DFT results

According to DFT-HSE06, a sheet of MoSSe (remark: doubtful) has an ionization energy of 6.5 eV.